Computed values

Cs2TlGa3F12 (R-3m) | r2SCAN shifted to the HSE06 gap | direct absorption edge (α = 1 μm⁻¹): 6.24 eV | theoretical absorption threshold measured from the band-gap energy: 0.08 eV | direct absorption edge (α = 10 μm⁻¹): 6.40 eV | α_direct at λ = 589 nm: 0.00 per μm | maximum theoretical PV efficiency for a 0.5-micrometer-thick absorber (direct absorption only): 0.0 %